{"compound": "α-quartz (SiO₂) (0001) with 9.7 geminal silanols per nm² and 2.8 per nm² of added HCl", "system": "one impact of a neutral 25 eV Ar atom, incident along the normal, on a line that passes 1.88 Å from Cl 2.1 Å above the top and 0.48 Å from H 0.6 Å above the top, slab at 0 K, depths below the host's highest atom, negative above it", "method": "r2SCAN molecular dynamics", "remark": "the total energy wasn't well conserved; one trajectory, not a mean", "E_kin of the slab at 365.9 fs [eV]": 5.62, "E_kin of the slab at 446.7 fs [eV]": 4.61}